First-principles data

- SrHOCl (C2/m): PBEsol+D3(BJ) theoretical smallest valence-to-conduction band gap at the same k-point 4.743 eV
- Co3Sr2O3S2 (Pbam): PET-OMat-S (machine-learned potential) (remark: not the ground state) softest optical mode frequency at q = 0 (negative if unstable) 59.73 cm⁻¹
- C12H10N2Te2 (P1), at 3 GPa: rVV10 (remark: without LO-TO splitting) highest phonon wavenumber at q = 0 (without LO–TO splitting) 3062 cm⁻¹
- AlZn2AgTe4 (I-42m): MACE-MPA-0 (machine-learned potential) (remark: without LO-TO splitting) highest phonon wavenumber at q = 0 (without LO–TO splitting) 286 cm⁻¹
- SnB2Te4 (I422): DFT-PBEsol average volume per atom 25.6 Å^3/atom
- Zn3CoLa (Pm-3m), under 5 GPa pressure: mTASK density of electronic states g(E) within roughly 0.2 eV on either side of the Fermi level 0.507 states/eV per atom, spin polarization near the Fermi level -13.99 %, largest atomic spin magnetic moment 1.342 Bohr magnetons
- Bi2SbTe3 (P-3m1), -4.5% strain applied along the [0001] axis: vdW-DF3-opt1 uniaxial tensile stress (negative in compression) -1.723 GPa
- TaCoSr2O6 (Fm-3m): DFT (r2SCAN) strong-absorption onset (α = 10 μm⁻¹) 3.119 eV, optical constant n at 589 nm 2.621, optical constant k at λ = 589 nm 0.078, optical constant n at 193 nm 1.475
- NiBaTe2O8 (R-3): LAK heat of formation -1.53 eV atom⁻¹
- NiIn2Co5 (R3m): DFT-PBEsol cell length a 2.737 Å, unit-cell edge length c 48.48 Å, mass density 9.234 g/cc, average nearest-neighbor distance ⟨d_NN⟩ 2.486 Å, distance from cobalt to the closest atom in its first coordination shell 2.396 Å, longest Co bond length in the first coordination shell 2.737 Å
- ReMo2PtSe8 (P2/m): rev-vdW-DF2 heat of formation -0.24 eV atom⁻¹
- C2H12F6N6Ti (C2/m), -1.2% isotropic strain within the (001) plane: evGW@r2SCAN theoretical energy band gap 8.69 eV